DFT results

At the r²SCAN level, monoclinic Rb<sub>2</sub>Zn<sub>2</sub>OS<sub>2</sub> (C2/m, No. 12) shows a r2SCAN gap without the coupling of 2.89 eV.
At the HSE level, tetragonal Tl<sub>2</sub>UOF<sub>5</sub> (I4mm, No. 107) shows a calculated band gap of 3.88 eV.